[r²SCAN with a full core hole] amorphous InGaZnO₄, O atom (neighbours Ga at 1.91 Å (which has 4 O), Zn at 2.02 Å (4 O), In at 2.04 Å (5 O), In at 2.41 Å (6 O)), pristine structure from quench run 3, 1 eV line broadening, absolute energy scale set by the measured peak of ZnO (remark: not checked against measurements; a learned potential made the glass): O K-edge XAS peak cross-section (1st of 3 peaks) = 0.92 Mb, cross section at the 2nd of 3 maxima in the O K-edge NEXAFS = 0.84 Mb, O K-edge XANES intensity at the top of peak 3 of 3 (as a cross section) = 0.87 Mb